Simulation summary

SCAN predicts that monoclinic MgAs₂ in P2₁/m (remark: doubtful: it includes the strain energy of another functional's geometry) has an E_form of -0.23 eV per atom.